Simulation summary

Sc3NiAu2 in P-3m1, (10-10) surface, 4.0 Å film by DFT-r2SCAN => density of states within about 0.2 eV of the Fermi level 0.902 states/eV per atom